DFT results

crystal; space group; system; functional; remark; result
CdAl2Pd9; P-3m1; -; MS-B86bl; -; DOS near EF (about ±0.4 eV) 0.791 states/eV per atom
Sn2GeSi9; P3m1; -; rMS-RPBEl; -; DOS near EF (about ±0.4 eV) 0.102 states/eV per atom
TaSTe; F-43m; -; SCAN; -; DOS near EF (about ±0.4 eV) 0.677 states/eV per atom
CuIrMo2; Fmmm; -; r2SCAN+SOC; -; DOS near EF (about ±0.4 eV) 0.910 states/eV per atom
Ba8PdPtP2; C2/m; -; DFT-r2SCAN; -; "DOS near EF (about ±0.4 eV) 0.665 states/eV per atom; max. Γ phonon freq. (computed cell) 211.4 cm⁻¹"
epsilon-Ti2N; P42/mnm; -; WC; -; DOS near EF (about ±0.4 eV) 0.519 states/eV per atom
Ba6SnPb2Ge3; C2; -; DFT (LDA); -; DOS near EF (about ±0.4 eV) 0.481 states/eV per atom
MgCr2O5; Cmcm; on the lattice of MgV2O5; r2SCAN+rVV10; -; "DOS near EF (about ±0.4 eV) 0.304 states/eV per atom; spin polarization near the Fermi level 100 %; highest spin moment of any atom 1.691 μB"
CoFeMn2Ba2P4; C222; -; r2SCAN+rVV10; doubtful: the cells may be in different spin or electronic states, so their differences needn't come from the stated change; "DOS near EF (about ±0.4 eV) 0.760 states/eV per atom; E_mix (ref. BaMnCoP2 and BaMnFeP2, both I-4m2) 34.33 meV/atom"
Pd4Ni2Mg3Sb3; Imm2; -; DFT-PBEsol; -; "DOS near EF (about ±0.4 eV) 0.385 states/eV per atom; polycrystalline shear modulus in the Voigt-Reuss-Hill approximation 30.13 GPa; E_Hill 83.47 GPa; max. Γ phonon freq. (computed cell) 270.0 cm⁻¹; E_mix (ref. MgPd2Sb and MgNi2Sb, both Fm-3m) 21.98 meV/atom; polycrystalline Poisson's ratio ν (Hill average) 0.385"
AlW2; I4/mcm; -; SCAN+rVV10; -; DOS near EF (about ±0.4 eV) 0.623 states/eV per atom
ReTi2V9; Cmmm; +2% biaxial strain in the (010) plane; DFT-HSE06; -; "DOS near EF (about ±0.4 eV) 1.029 states/eV per atom; energy difference ΔE with respect to the unstrained lattice 6.475 meV/atom; average in-plane stress (tensile positive) 2.965 GPa"
SnLiTi2; Cmmm; -; SG4; -; DOS near EF (about ±0.4 eV) 1.080 states/eV per atom
Al2TiRu3; P-3m1; -; SCAN; -; DOS near EF (about ±0.4 eV) 0.585 states/eV per atom
GaAl3Cu2O8; R-3m; -; DFT-PBEsol; -; "DOS near EF (about ±0.4 eV) 0.472 states/eV per atom; spin polarization near the Fermi level -69.88 %; polycrystalline shear modulus in the Voigt-Reuss-Hill approximation 55.91 GPa; E_Hill 153.0 GPa; max. Γ phonon freq. (computed cell) 705.9 cm⁻¹; highest spin moment of any atom 0.625 μB"
CdPbBi2; I-42d; -; SCAN; -; DOS near EF (about ±0.4 eV) 0.279 states/eV per atom
Al3CuPtRu; I4/mmm; -; DFT-HSE06; -; "DOS near EF (about ±0.4 eV) 0.182 states/eV per atom; polycrystalline shear modulus in the Voigt-Reuss-Hill approximation 102.3 GPa; E_Hill 258.2 GPa; max. Γ phonon freq. (computed cell) 397.5 cm⁻¹; polycrystalline Poisson's ratio ν (Hill average) 0.262; polycrystalline P-wave velocity 5.899 km s⁻¹"
Ti5Cd; P2/m; -; optB88-vdW; -; DOS near EF (about ±0.4 eV) 1.437 states/eV per atom
AuRh3Ti2; P2/m; -; HISS; -; DOS near EF (about ±0.4 eV) 0.399 states/eV per atom
Cu3PtRh2; Pm; -; DFT (LDA); -; DOS near EF (about ±0.4 eV) 1.122 states/eV per atom
Bi4AuAg3Sr4; Cm; -; vdW-DF-cx; -; DOS near EF (about ±0.4 eV) 0.096 states/eV per atom
TiHf3Se5Te3; P3m1; -; DFT-HSE06; -; DOS near EF (about ±0.4 eV) 0.188 states/eV per atom
Nb11Cu; Immm; -; DFT-PBEsol; -; "DOS near EF (about ±0.4 eV) 1.110 states/eV per atom; polycrystalline shear modulus in the Voigt-Reuss-Hill approximation 34.03 GPa; E_Hill 96.00 GPa; polycrystalline Poisson's ratio ν (Hill average) 0.411; polycrystalline P-wave velocity 5.049 km s⁻¹; aggregate shear-wave velocity VS 1.966 km s⁻¹"
TaW3Si8; P4/mmm; -; WC; -; DOS near EF (about ±0.4 eV) 0.184 states/eV per atom
AlCoCaSr; Cm; -; DFT-r2SCAN; -; "DOS near EF (about ±0.4 eV) 0.837 states/eV per atom; max. Γ phonon freq. (computed cell) 328.1 cm⁻¹"
Sr9Te2Se; C2/m; on the lattice of Ba9Te2Se; DFT-HSE06; -; DOS near EF (about ±0.4 eV) 0.759 states/eV per atom
AlZn4La6Si; I4/mmm; -; HISS; -; DOS near EF (about ±0.4 eV) 0.659 states/eV per atom
Co2CaSiGe; Fmm2; -; HISS; -; DOS near EF (about ±0.4 eV) 0.198 states/eV per atom
Rh5Zn; P4/mmm; -; DFT-HSE06; -; DOS near EF (about ±0.4 eV) 0.805 states/eV per atom
NbTaHf2SiGe; C2/c; -; WC; -; DOS near EF (about ±0.4 eV) 0.493 states/eV per atom
ZrWC2; P-6; on the lattice of WTiC2; r2SCAN+SOC; -; DOS near EF (about ±0.4 eV) 0.492 states/eV per atom
Ga3Mg6Si2Ge; C2; -1.6% biaxial strain in the (001) plane; BEEF-vdW; -; "DOS near EF (about ±0.4 eV) 0.218 states/eV per atom; energy difference ΔE with respect to the unstrained lattice 4.201 meV/atom; average in-plane stress (tensile positive) -2.163 GPa"